Simulation summary

RPBE on r²SCAN geometries gives tantalum diffusion by exchange with a vacancy in NbAl3 [I4/mmm] (replacing aluminum, with an aluminum-site vacancy as its partner) (remark: not checked against measurements) a solute–vacancy binding enthalpy at 0 K (positive when the pair is bound) of 0.38 eV. r2SCAN meta-GGA gives Bi on Sc's site in ScAl7N8 [Cm] (an ordered alloy) (remark: this charge state isn't settled) a Bader charge of the Bi atom in charge state -2 of 0.36 e. RPBE on rescaled r²SCAN geometries predicts that a free-standing 1.14 nm thick (001) film of TaP [I41md] (asymmetric slab of 8 atomic layers, ordered O adlayer (9 atoms/nm²) on the Ta-terminated top surface, 300 K, transport along the higher-conductivity in-plane <100> direction) (remark: not checked against measurements) has a ballistic conductance per unit width for a Fermi level shift of -0.2 eV of 5.62 G₀/nm, a ballistic conductance per unit width for a Fermi level shift of -0.1 eV of 5.08 G₀/nm, a ballistic conductance per unit width for a Fermi level shift of +0.1 eV of 3.67 G₀/nm and a ballistic conductance per unit width for a Fermi level shift of +0.2 eV of 3.44 G₀/nm. r²SCAN+rVV10 predicts that a Cl atom (bonded to Hf, and to Hf of the surface) of intact adsorbed HfCl4 on hydroxyl-covered m-HfO2(-111) with terminal OH at 2.3/nm², bridging OH at 2.3/nm² and H2O at 2.3/nm² (surface coverage 0.76 nm⁻²) (remark: a bond of the surface opens) has a bond distance R(Cl–Hf) of 2.52 Å, a length of the Cl-Hf bond to the substrate of 2.69 Å and a height above the topmost non-hydrogen atom of the adsorbate-free surface of 0.7 Å. B3LYP-D4/C-PCM predicts that the fourth transition state in the aqueous cleavage of the Si-O bond of SiF3-OGa(OH)2(H2O) (a cluster model of a silicate of Ga) by HF2⁻ (3 further explicit waters, etchant at 1 mol/L, associative path; at this point: 3 H transfers) has a Si–O(leaving group) distance of 1.995 Å and a modulus of the imaginary frequency ωi of 450 1/cm. PBEsol with a finer k-mesh on r²SCAN+rVV10 geometries predicts that a ferroelectric Pca2_1 Hf0.5Zr0.5O2(111) film sandwiched between Ru(0001) electrodes under short-circuit conditions (6 cation planes thick, ordered alloy, hcp Ru strained to fit the film, abrupt single-domain model, polarization counted from cubic fluorite, with Mo in place of the metal of the electrode's first plane at its top interface, at the bottom electrode) (remark: the same calculation in r2SCAN+rVV10 missed its lab check; includes any change in the interface's bonding) has an n-type Schottky barrier for P away from the electrode relative to P toward it of -0.25 eV. r2SCAN meta-GGA gives a calcium-for-silicon substitution in 4H-SiC (4H polytype, charge -2, on the Si site with 4 C at 1.88 to 1.89 Å, atom: Si with 4 C at 1.79 to 1.93 Å, 3.1 Å from the defect) a net Bader charge on Si in the ground state of 2.74 e and a Bader charge difference Δq of Si (defective minus pristine crystal) of 0.01 e. HSE06-D3(BJ)//r²SCAN+rVV10 predicts that the reaction I* + H* → HI(g) (recombinative desorption) at neighbouring atoms of two dimers in one row (Si-I and Ge-H) on otherwise H-covered Si(001)-2×1 (2.36 nm² cell) (remark: not checked against measurements) has a ΔE_rxn (to separated products) of 3.10 eV. B3LYP-D4/C-PCM predicts that TS2 for Si-O bond cleavage in Si(CH3)(OH)2-OSiH3 by H3PO4 in water, a cluster model of a low-k organosilicate (6 further explicit waters, etchant at 1 mol/L, associative path; at this point: Si-O breaks) has a Si–O(leaving group) distance of 2.304 Å and a modulus of the imaginary frequency ωi of 88 1/cm. B2GP-PLYP-D3(BJ)//ωB97X-D3(BJ) gives the gas-phase dissociative electron attachment e⁻ + LaEt2(OH) → LaEt(OH) + C2H5⁻ (remark: not checked against measurements) a thermochemical threshold Eth(0 K) of 2.85 eV. r²SCAN+rVV10 predicts that HfO2 (polar orthorhombic, No. 29) doped with Sc and W on 6.25% and 3.12% of the cation sites respectively (stress-free, single Hf29Sc2WO64 special quasirandom structure, collective polarization reversal through the nonpolar tetragonal intermediate) (remark: this method missed its lab check; real films switch at far lower fields) has a forward-switching intrinsic Ec, from the steepest gradient of the energy–polarization path of 16.8 MV/cm and an intrinsic coercive field for backward switching, from the steepest slope of the energy path of 17.4 MV/cm. LAK on r²SCAN geometries predicts that a Zn atom (bonded to 5 O; 3.84 Å from the defect) at an O vacancy (charge +2; the missing O was bonded to 1 Ga and 3 Zn; nearest metals Zn at 1.8 Å, Zn at 2.1 Å, Zn at 2.3 Å, Ga at 2.5 Å and Zn at 3.2 Å) in amorphous Ga-Zn-O with Ga:Zn = 1:5 (remark: such values missed their lab check; a learned potential made the glass) has a zinc-67 quadrupolar coupling C_Q of 12.3 MHz.